{"compound": "elementary step WOF4* → WOF3* + F* on the Si termination of tetragonal WSi2(112) at 12.1 nm⁻² O precoverage", "system": "lateral cell area: 1.24 nm²", "method": "optB88-vdW//rev-vdW-DF2", "remark": "the same calculation in rev-vdW-DF2 missed its lab check on clean surfaces' barriers; the barrier may be too high, as the path starts above the reactants' lowest state; the surface itself rearranges; the layer rearranges into a higher form than its reference, and a lower one may exist; may include a further rebuilding of the surface; DFT didn't follow the whole path; an earlier saddle may be higher; the clean surface's value is doubtful", "transition-state destabilisation relative to the clean surface, both energies referenced to the gas (positive = less stable) [eV]": 0.89}